Crystal & Symmetry & System & Theory & Electron work function [eV] \\
\hline
Nb2WMo2S10 & - & V substituting for Mo (site 2 of 2) in a sheet, 1 in 4 & PBEsol & 6.0 \\
Sc$_{4}$RhPd$_{3}$ & P4/mmm & (110) surface plane, t$_{film}$ = 6.8 Å & r²SCAN & 3.8 \\